First-principles data

Compound & Space group & System & Theory & Remark & Result \\
\hline
tetragonal Fe$_{2}$CoNi & P4/mmm & - & MACE-MPA-0 (machine-learned potential) & without LO-TO splitting & top zone-centre optical mode 248 cm-1 \\
trigonal Cs$_{4}$PtPdC$_{4}$ & P$\bar{3}$m1 & - & mBJ & - & hole effective mass (harmonic mean over directions) 0.541 mₑ \\
B2 ScRu & Pm$\bar{3}$m & (111) in-plane biaxial strain of +3% & DFT-r2SCAN & - & calculated band gap 0.0 eV \\
orthorhombic MgNi$_{2}$Ti$_{2}$O$_{8}$ & Cmce & - & PBE+U & - & a-axis length 6.022 angstrom; b 11.59 angstrom; lattice parameter c 8.361 angstrom \\